[r2SCAN+rVV10] clean MgO(100) surface, B atom (in B2H6; bonded to 3 H, and to O and 2 Mg of the surface) of reacted B2H6 (rearranged), coverage 0.71 per nm² (remark: other products may be lower): distance from B to its nearest bonded H neighbour = 1.23 Å, distance from B to its farthest bonded H neighbor = 1.33 Å, interatomic distance of the B-O bond (adsorbate to substrate) = 1.46 Å, interatomic distance of the B-Mg bond (adsorbate to substrate) = 2.49 Å, z coordinate relative to the highest non-hydrogen atom of the slab without adsorbate = 1.6 Å